DFT results

- Bi3Sc2Sb3S12 in R3, rhombohedral: SevenNet-l3i5 (machine-learned potential) transverse speed of sound in a polycrystal 1.625 km/s, elastic Debye temperature 181.7 K
- AlMo6Ge in Pm-3, cubic: PET-OMat-S (machine-learned potential) transverse speed of sound in a polycrystal 3.565 km/s, elastic Debye temperature 476.8 K